Computed values

CdSnS2 [No. 160], two-dimensional (2D) nanosheet, layer count 2
functional: PBE0@PBE
theoretical band gap: 2.2 eV

HfTaC2 [No. 123], (110) surface plane, 6.8 Å thick film
functional: DFT (PBEsol)
surface energy: 1.8 J/m²